Formula & Space group & Method & Remark & Formation energy [eV/atom] \\
\hline
layered LiMoO2 & R-3m & revPBE & doubtful: it includes the strain energy of another functional's geometry & -1.74 \\
SnGe2O6 & C2/c & PBE & doubtful: it includes the strain energy of another functional's geometry & -1.55 \\
Ga6P5N & P31m & revPBE+D3(BJ) & doubtful: it includes the strain energy of another functional's geometry & -0.37 \\
Nb3V & Fm-3m & PET-OMAD-S (machine-learned potential) & - & 0.05 \\
CdP2SnS6 & R-3 & rev-vdW-DF2 & - & -0.46 \\
ordered BiSBr0.5Cl0.5 & Pmn2_1 & LAK & doubtful: it includes the strain energy of another functional's geometry & -0.76 \\
ordered KBa1.5Ca1.5 & R3m & PET-OMAD-S (machine-learned potential) & - & 0.12 \\
GeSc2Se2Te2 & Imm2 & PW91 & doubtful: it includes the strain energy of another functional's geometry & -1.00 \\